Calculated properties

According to MS1, L12 FePd3 (Pm-3m) (spins alternating (110) planes) has a V/N of 14 A^3/atom. At the hybrid DFT (HSE06) level, ZrPtO4 (I41md, #109) shows a V/N of 12 A^3/atom. According to MACE-MPA-0 (machine-learned potential), Al2PAs (Pmn21, #31) (uniaxially strained by +1.2% along [010]) has a V/N of 22 A^3/atom. According to DFT-PBEsol, Mo4NiGaS8 (F-43m) (on the lattice of Cr4NiGaS8) has a Poisson's ratio (Voigt–Reuss–Hill average) of 0.391, a vL (polycrystal) of 6.168 km/s, an aggregate shear-wave velocity VS of 2.608 km/s and a Debye temperature from elastic constants of 345.4 K. At the hybrid DFT (HSE06) level, K2HgSnS4 (C2, #5) (remark: doubtful: it relaxed to a cell whose proportions differ from the given one's by over 8%) shows a formation enthalpy of -0.8 eV/atom. At the DFT (r2SCAN) level, Zn3InAlSe6 (R3) (+1.5% biaxial strain in the (0001) plane) shows a V/N of 25 A^3/atom. According to SevenNet-l3i5 (machine-learned potential), Ba7Al3O2 (Cmmm, #65) has a bulk modulus B0 of 26 GPa. According to rSCAN, BaTa2Se2S4 (Cm, #8) (under an applied pressure of 2 GPa) has an effective mass of electrons of 1.14 m₀. According to SCAN, CsCl-type VRu (under an applied pressure of 8 GPa) has a density of states N(E) averaged over approximately EF ± 0.2 eV of 1.442 states/eV per atom and an average Fermi velocity of 3.464 10⁵ m/s. According to DFT (r2SCAN), Hf5Al2N3 (R-3m, #166) has a density of states N(E) averaged over approximately EF ± 0.2 eV of 0.316 states/eV per atom. According to rVV10, hcp Ar (P63/mmc) has a V/N of 35 A^3/atom. At the hybrid DFT (HSE06) level, Sr2CaTi3O9 (Pm) shows a calculated Eg (direct) of 3.722 eV. At the r²SCAN0 level, In4GaP5 (I-4, #82) shows a calculated Eg (direct) of 2.502 eV. As measured, Ga0.2In0.8P (alloy, F-43m) has a band gap of 1.54 eV (single crystal, 300 K, direct, absorption). At the PBE0 level, RbSrCl3 (P4/mbm, #127) shows a calculated Eg (direct) of 6.922 eV. According to PBEsol+DMFT, MnNi2 (C2/m, #12) has a maximum dynamically screened moment of a d shell in the paramagnetic state of 3.245 Bohr magnetons and a largest unscreened (instantaneous) d-shell local moment of 3.473 Bohr magnetons. At the r²SCAN+rVV10 level, Cd4SnS3Te2 (R3m, #160) shows a V/N of 24 A^3/atom. At the GFN1-xTB (tight binding) level, WTi2S2Se4 (P3m1) (-2% biaxial strain in the (0001) plane) (remark: doubtful: it relaxed to a cell whose proportions differ from the given one's by over 8%) shows a calculated band gap of 0.0 eV. At the vdW-DF-C09 level, Ir3Cu7 (Cm, #8) shows a density of states N(E) averaged over approximately EF ± 0.2 eV of 0.703 states/eV per atom. At the DFT (LDA) level, In3Al2B3P8 (P222, #16) (under biaxial strain of +2% in the (010) plane) shows a calculated band gap of 0.6 eV. At the hybrid DFT (HSE06) level, Zn2SbPO6 (Cmcm, #63) shows a calculated Eg (direct) of 4.511 eV and a hole effective mass (harmonic mean over directions) of 2.846 m₀. At the DFT (r2SCAN) level, Cu2BiInSe4 (I-42m, #121) shows a median optical transition energy E_med of 3.196 eV. According to r²SCAN+SOC, TiPdGe (P-62m, #189) has a density of states N(E) averaged over approximately EF ± 0.2 eV of 0.476 states/eV per atom. According to DFT-PBEsol, DyCuPb (P4222, #93) has a mass density of 9.754 g cm⁻³, an average nearest-neighbor distance of 2.876 Å, a lattice parameter a of 6.665 Å and a lattice parameter c of 6.643 Å. At the GFN1-xTB (tight binding) level, WPd12 (Im-3) shows a bulk modulus B0 of 142 GPa.